formula & space group & system & method & remark & result \\
\hline
Ge-Si hydrolysis aided by F⁻ (aqueous, SiGe modeled as the cluster Ge(SiH$_{3}$)(OH)$_{2}$-SiH$_{3}$) & - & 3 additional explicit water molecules, 1 M etchant, associative mechanism & LC-ωPBE-D3(BJ)/SMD//B3LYP-D4 & this method missed its lab check; ωB97M-V's barriers for Ge and SiGe are far above those from measured etch rates & activation free energy at 25 °C (largest rise from the reactants or any earlier minimum) 148.7 kJ/mol; per-bond log10 TST rate (rate in s⁻¹) for 1 M etchant at T = 25 °C -13.3 \\
amorphous phase of InGaZnO$_{4}$ (270 K/ps quench) & - & Zn atom (bonded to 5 O; 3.86 Å from the defect) at an O vacancy (charge +2; the missing O was bonded to 2 In and 1 Zn; nearest metals Zn at 2.0 Å, In at 2.0 Å, In at 2.6 Å, Ga at 3.1 Å and Ga at 3.2 Å) & r2SCAN & such values missed their lab check; a learned potential made the glass & C_Q(⁶⁷Zn) 30.7 MHz; EFG asymmetry parameter η 0.77 \\
fcc gold & - & W at a substitutional site & RPBE & the same calculation in PBEsol missed its lab check & relaxation volume -1.8 Å3; slope of the defect formation energy versus biaxial strain in the (111) plane (tensile positive) 8 meV/%; strain coefficient of the formation energy for uniaxial stress along [100], tension positive 1 meV/% \\
clean AlN(11$\bar{2}$0) surface & - & reaction Ga (adatom) + Al (top layer) → Ga (top layer) + Al (adatom) (an adatom's exchange into the top layer), in-plane supercell area 1.07 nm² & RPBE//r2SCAN+rVV10 & not checked against measurements & activation energy E$_{a}$ 2.63 eV; activation energy for the back reaction 0.79 eV \\
In$_{4}$AsP$_{3}$ & #215 & Si substitutional on P, ordered compound, μ$_{i}$ set to the pure elements & r2SCAN+rVV10 with HSE06 band edges & not checked against measurements & defect formation enthalpy with the Fermi energy at midgap 1.73 eV; equilibrium charge state for a mid-gap Fermi level -1 e \\
bare monoclinic HfO$_{2}$($\bar{1}$11) slab & - & recoil ejection of O from the surface, kick 25° from the outward normal at a random open azimuth to the O atom, which has 2 O-Hf bonds to the surface and is outermost, 1.31 nm² cell at 0 K & PBEsol on r2SCAN geometries & not checked against measurements & unrelaxed removal energy of neutral O (all atoms fixed) 10.19 eV \\
the reaction ScBr* → Sc* + Br* on Al/Sc-terminated Al3Sc(111) precovered with 12.1 N per nm² & - & 1.16 nm² cell & optB88-vdW//rev-vdW-DF2 & this method puts whole depositions too far uphill; the surface itself rearranges; the layer rearranges into a higher form than its reference, and a lower one may exist; the layer rearranges into a lower form than its reference; an adsorbed state may be short-lived; the layer has a lower arrangement that the search missed; may include a further rebuilding of the surface & ΔE$_{rxn}$ (species adsorbed separately) 0.32 eV \\
non-crystalline In–Ga–Zn oxide with [In]:[Ga]:[Zn] = 1:2:1 & - & O atom (bonded to 1 In and 2 Ga; 3.13 Å from the defect) at an O vacancy holding one H (charge +1; as H on metal; the missing O was bonded to 3 In and 1 Ga; nearest metals In at 1.9 Å, In at 2.5 Å, In at 2.6 Å, Ga at 2.7 Å and Zn at 3.0 Å) & r2SCAN & not checked against measurements; a learned potential made the glass; includes a lasting rearrangement of the glass; without the cell's charged background, about 0.2 eV higher per unit of positive charge; with the core hole its sign may differ & O 1s XPS binding energy shift (initial-state approximation) referenced to the mean of all O sites in the defect-free film 0.25 eV; initial-state O 1s core-level binding energy shift relative to the same atom in the defect-free structure -0.13 eV \\
non-crystalline In–Ga–Zn oxide with [In]:[Ga]:[Zn] = 1:3:6 & - & Zn atom (neighbours O at 1.96, 2.03, 2.21 and 2.27 Å; H at 1.63 Å; nearest metal Ga at 3.06 Å; 1.63 Å from the defect) at interstitial H (charge -1; as H on metal; nearest metals Zn at 1.6 Å, Zn at 1.7 Å, Ga at 2.3 Å, Zn at 2.8 Å and In at 3.1 Å) & HSE06 ΔSCF on r2SCAN geometries & not checked against measurements; a learned potential made the glass; usually not the lowest form at this charge; without the cell's charged background, about 0.2 eV higher per unit of positive charge & E$_{B}$(Zn 2p) − ⟨E$_{B}$(Zn 2p, defect-free film)⟩ 0.00 eV \\
a-InGaO (In:Ga = 1:1) & - & O atom (bonded to 2 In and 1 Ga; 2.90 Å from the defect) at an O vacancy holding one H (charge -1; as H on metal; the missing O was bonded to 2 In and 1 Ga; nearest metals In at 1.8 Å, In at 2.1 Å, Ga at 2.1 Å, In at 3.7 Å and Ga at 3.7 Å) & HSE06 on r2SCAN geometries & such values missed their lab check; a learned potential made the glass; metals trap two of the electrons, and in HSE06 such forms are almost never as stable as charge +1 & ¹⁷O quadrupole coupling constant (C_Q) 5.69 MHz \\
gas-phase ion-pair formation e⁻ + i-C3F7CN → (CF3)2CCN⁺ + F⁻ + e⁻ & - & parent molecule: heptafluoroisobutyronitrile & ωB97M-V//ωB97X-D3(BJ) & not checked against measurements & 0 K thermochemical limit for the reaction 11.77 eV \\
gas-phase dissociative ionization e⁻ + V(O)Me2 → V(O)Me + CH3⁺ + 2 e⁻ & - & - & PBE0-D3(BJ)//ωB97X-D3(BJ) & not checked against measurements & 0 K thermochemical limit for the reaction 12.42 eV \\
aqueous [Al(C$_{2}$H$_{4}$NO$_{2}$)$_{2}$(H$_{2}$O)$_{2}$]⁺ ion & - & octahedral, singlet, ligand bound by 2 amine N and 2 carboxyl O; ligand, in any protonation state: glycinate & B3LYP-D4/C-PCM with 12 explicit outer waters & - & average Al–O(carboxyl) bond length 1.864 Å; d$_{av}$(Al–N_amine) 2.041 Å; Al–water bond distance (avg.) 1.914 Å; number of hydrogen bonds accepted from the solute by outer-shell water molecules 7; number of HOH···solute hydrogen bonds from the outer waters 2 \\
molybdenum (Mo) & #229 & Ge on Mo's site at the top of the slip by 1/2[11-1] on (112) & PBEsol on r2SCAN geometries & not checked against measurements & segregation energy at the site closest to the fault plane (negative = bound) -0.810 eV \\
Hf$_{0.5}$Zr$_{0.5}$O$_{2}$ (polar orthorhombic Pca2₁) doped with Ga on 6.25% of the cation sublattice and charge-balanced by vacancies on 1.56% of O sites & - & (001)-oriented film at -1% epitaxial strain, biaxial, one Hf$_{15}$Zr$_{15}$Ga$_{2}$O$_{63}$ special quasirandom structure, uniform switching through the t-phase & r2SCAN+rVV10 & - & average anion displacement relative to the cations 0.506 Å; path-averaged dynamical charge of the anion -2.00 e \\
fcc aluminium & - & Al-vacancy-assisted migration of Al-site Mg, path: the lowest for long-range travel & r2SCAN & a rival form or path lies close; the same calculation in PBEsol missed its lab check & activation volume for migration (positive when the barrier increases with pressure) 3.7 Å3; rate of change of the diffusion barrier with equibiaxial tensile strain in the (111) plane, lowest value over orientations -32 meV/%; strain derivative of the migration barrier for biaxial strain in the (111) plane (tensile positive), maximum over orientations -18 meV/%; lowest (signed) strain coefficient of the migration energy among orientations, under uniaxial tension along [100] -60 meV/%; maximum strain derivative of the migration barrier over orientations, uniaxial stress along [100] (tensile strain positive) 21 meV/% \\
polar orthorhombic (Pca21) ZrO2 with Ga on 6.25% of the cation sites and compensating vacancies on 1.56% of the O sites & - & (001) film at -3% biaxial strain, one quasi-random Zr30Ga2O63 cell & r2SCAN & not checked against measurements & theoretical band gap (counting any defect levels) 4.15 eV \\
HfF$_{4}$(100) facet & - & top Hf atom (originally bonded to 6 F) carrying 1 tfac (the surface has 1 F fewer; tfac = trifluoroacetylacetonate), 1.52 nm² slab cell & r2SCAN+rVV10 & - & Bader charge q of the hafnium atom 2.90 e; total Bader charge of the ligands -0.56 e; outward displacement of the Hf atom 0.01 Å; shortest bond distance from the Hf atom to the surface 2.04 Å; N$_{b}$(Hf–surface), remaining 5 \\
the gas-phase reaction [SnEt2]2 → 2 SnEt2 & - & - & a collision-limit estimate on ωB97M-V//PBE0-D3(BJ) & not checked against measurements & log10 of an upper bound on the high-pressure rate constant in s⁻¹ at 200 °C 5.0; log10 of an upper bound on the high-pressure rate constant in s⁻¹ at 300 °C 7.4; log10 of an upper bound on the high-pressure rate constant in s⁻¹ at 400 °C 9.1 \\
gas-phase dissociation RhOI2⁺ (rearranged) → RhI2⁺ (rearranged) + O & - & - & ωB97M-V//ωB97X-D3(BJ) & not checked against measurements; unsure, as CCSD(T) disagrees & dissociation energy at 0 K 2.77 eV \\
tricarbonyl(1,3-cyclohexadiene)ruthenium adsorbed on α-cristobalite SiO2(101) with 2.4 OSiMe3 and 2.4 OH per nm² & - & coverage 0.61 × 10¹⁴ cm⁻², molecular state & r2SCAN+rVV10 & distant slab atoms move, so it may depend on the cell's size; one of several forms of this termination & closest nonbonded contact between adsorbate Ru and surface H 3.35 Å; largest change in d(Ru–C) from the free to the adsorbed molecule 0.012 Å \\
non-crystalline In–Ga–Zn oxide with [In]:[Ga]:[Zn] = 2:2:1 & - & O atom (bonded to 2 In, 1 Ga and 1 Zn; 3.70 Å from the defect) at interstitial H (charge +1; as a hydroxyl; nearest metals Zn at 2.3 Å, Zn at 2.5 Å, In at 2.7 Å, Ga at 2.9 Å and Ga at 3.0 Å) & r2SCAN & such values missed their lab check; a learned potential made the glass; includes a lasting rearrangement of the glass & ¹⁷O quadrupole coupling constant (C_Q) -1.53 MHz; EFG asymmetry parameter η 0.89 \\
bare (110) face of NiAl & - & surface Ni atom (bonded to 6 Al and 3 Ni, and to C of the adsorbate; level with the adsorbate-free surface's top heavy atom; one of 2 alike) beside intact adsorbed CF, 1.08 nm⁻² coverage & PBEsol ΔSCF on r2SCAN+rVV10 geometries & its lab check passed, but had no case like this; at best metastable, as a reacted form is lower & Ni 2p3/2 binding energy (referenced to the Fermi level, calibrated to one measured line) 852.83 eV; Ni 2p3/2 binding energy shift relative to the substrate peak -0.04 eV \\
InAs:Ge (F-43m, N_Ge = 5.6×10²⁰ cm⁻³, 3.12% of As sites) & - & neutral dopants in a periodic supercell, lattice constants fixed at the undoped r2SCAN+rVV10 values, without SOC & LAK on r2SCAN geometries & the same calculation in HSE06 missed its lab check & theoretical change in E$_{g}$ on adding as many holes to the undoped host in jellium 0.004 eV; optical gap widening in a charged cell of the undoped host with as many holes and a uniform negative background 0.357 eV; hole effective mass from the plasma frequency (undoped host in jellium, same p) 0.492 mₑ; unscreened ħω_p (undoped host, same hole concentration in jellium) 1.25 eV \\